DFT results

compound; case; functional; remark; result
amorphous SiO2 with a surface OH concentration of 4.1 per nm²; "reaction O-H* + (O)2SiH(NMe2)* → (O)3SiH* + HNMe2 (later ligand exchange; following O-H* + SiH(NMe2)3 → O-SiH(NMe2)2* + HNMe2 and then O-H* + O-SiH(NMe2)2* → (O)2SiH(NMe2)* + HNMe2; the grafted Si is bonded to two O of the surface), A = 1.45 nm² per surface cell"; r2SCAN+rVV10; "may be largely strain; one patch of a glass that a learned potential made"; zero-point correction to the reaction energy (to the separated products) -0.02 eV
H-covered Si(110) surface, apart from the reacting sites; "reaction GeH2(g) → GeH2* (addition to dangling bonds; the Ge atom bridges the two sites) at two bonded surface atoms (bare Ge and bare Ge), A = 1.25 nm² per surface cell"; r2SCAN+rVV10; -; zero-point correction to the reaction energy (from the separated reactants to the product) 0.15 eV
Si(111) whose top-layer Si atoms each carry one H; etch step (*Si)SiH3 → *SiH + SiH2(g) (SiH2 leaving), surface area of 1.15 nm² per cell; r2SCAN+rVV10; a structure isn't fully relaxed; zero-point correction to the reaction energy (to the separated products) -0.15 eV
Re(0001) + 5.7 Cl nm⁻² (terrace); etch step *ReCl3 + *Cl → ReCl4(g) (the Re is an adatom, and takes Cl from the terrace), surface area of 1.05 nm² per cell; r2SCAN+rVV10; the open-shell product is less sure; zero-point correction to the reaction energy (to the separated products) -0.04 eV
Mo(110) + 0.9 Br nm⁻² (terrace); etch step *MoBr3 + *Br → MoBr4(g) (the Mo is an adatom, and takes Br from the terrace), surface area of 1.12 nm² per cell; r2SCAN+rVV10; "the initial surface has a lower form; the open-shell product is less sure"; zero-point correction to the reaction energy (to the separated products) -0.01 eV
amorphous La2Si2O7; reaction La-O + H2O → La-OH + H-O of one molecule with one La-O bond, at one 2.75 Å bond picked for a low transition state, with the attacked La bonded to 8 O, and the leaving O to 1 Si and 2 La at angles of 92° and 98° to the bond; r2SCAN+rVV10; "a learned potential made the glass; other bonds change too; the attacked bond doesn't fully break; the product is barely a minimum"; zero-point correction to the reaction energy (from the free gas and the empty glass) 0.08 eV
Y2Si2O7 in non-crystalline form; reaction Y-O + H2O → Y-OH + H-O of one molecule with one Y-O bond, one 2.39 Å bond, chosen for its low-lying saddle point, between the attacked Y (bonded to 8 O) and the leaving O (bonded to 1 Si and 2 Y, at 92° and 112° to the bond); r2SCAN+rVV10; "a learned potential made the glass; other bonds change too; the molecule falls apart with no barrier"; zero-point correction to the reaction energy (from the free gas and the empty glass) 0.10 eV
(0001)-oriented 4H-SiC in which every outermost silicon atom carries one hydrogen atom; "etch step (*C)2SiH2 + H(g) → (*C)SiH2• + *CH (H• breaking the Si-C back bond, from the C side; once the site has reacted with 1 H2), simulation cell of 0.98 nm²"; r2SCAN+rVV10; "on the hexagonally stacked one of this polytype's two terraces; other bonds change too"; zero-point correction to the reaction energy (from the separated reactants to the product) 0.28 eV
AlN in non-crystalline form; reaction Al-N + HBr → Al-Br + H-N of one molecule with one Al-N bond, for one 1.9 Å Al–N linkage taken as typical, its attacked Al having 4 bonds to N and its outgoing N bridging 4 Al at 112°, 116° and 121° to the linkage; r2SCAN+rVV10; "a learned potential made the glass; other bonds change too; the molecule falls apart with no barrier; the attacked bond doesn't fully break"; zero-point correction to the reaction energy (from the free gas and the empty glass) 0.18 eV
MgF2(110) surface; ligand transfer F* + Hhfac → hfac* + HF, which hands hfac to a top Mg atom (originally bonded to 5 F), surface area of 1.58 nm² per cell; r2SCAN+rVV10; the product has a lower form; zero-point correction to the reaction energy (from the separated reactants to the separated products) -0.11 eV
LaF3(0001); ligand transfer F* + Hacac → acac* + HF, which hands acac to a top La atom (originally bonded to 9 F), 1.33 nm² cell; r2SCAN+rVV10; "other bonds change too; the product has a lower form"; zero-point correction to the reaction energy (from the separated reactants to the separated products) -0.06 eV
otherwise bare Ge(001)-(2×1); "reaction BH2* → BH* + H* (decomposition of an adsorbed fragment; the group's H moves to a surface Ge atom that is three or more bonds from its site, and its B atom bonds to a surface Ge atom that is two bonds from its site) at the two atoms of one dimer (Ge-BH2 and Ge-H), A = 2.56 nm² per surface cell"; r2SCAN+rVV10; "a state with two lone dangling bonds may have a lower, spin-polarized form; the surface rearranged as it relaxed"; zero-point correction to the reaction energy -0.03 eV
fluorinated m-HfO2(-111) with 18.3 F/nm²; "ligand transfer F* + SiCl4 → Cl* + SiFCl3, which hands Cl to a top Hf atom (originally bonded to 5 F and 3 O; already with 2 Cl in place of as many F; already 2.8 Å from its original site), surface area of 1.31 nm² per cell"; r2SCAN+rVV10; "other bonds change too; the starting surface has a lower form; the surface is metastable, as it has a lower form"; zero-point correction to the reaction energy (from the separated reactants to the separated products) 0.00 eV
fluorinated alpha-Al2O3(0001), 15.3 F/nm²; ligand transfer F* + Hacac → acac* + HF, which hands acac to a top Al atom (originally bonded to 3 O and 3 F), surface area of 1.37 nm² per cell; r2SCAN+rVV10; "a surface atom is also pulled from its site; the product has a lower form"; zero-point correction to the reaction energy (from the separated reactants to the separated products) -0.11 eV
Al(111) + 0.9 F nm⁻² (terrace); etch step *AlF2 + *F → AlF3(g) (the Al is an adatom, and takes F from the terrace), surface area of 1.10 nm² per cell; r2SCAN+rVV10; -; zero-point correction to the reaction energy (to the separated products) 0.00 eV
a-SiN:H with 20 at.% H (Si44N62H26 model); reaction Si-H + H2 → Si-H + H2 of one molecule with one Si-H bond, at one 1.49 Å Si–H bond selected for a low transition-state energy, attacked Si coordinated by 1 H and 3 N, leaving H by 1 Si; r2SCAN+rVV10; "the glass is a bond-switching model; an exchange, so it measures only a rearrangement of the glass"; zero-point correction to the reaction energy (from the free gas and the empty glass, with the by-product removed to the gas) 0.00 eV